First-principles data

When Al1 C2 Nb1 in P4/mmm is calculated with LDA+SOC, the computed band gap is 0.00 eV.
When BaNiSn3 in I4mm is calculated with TM, the computed band gap is 0.00 eV.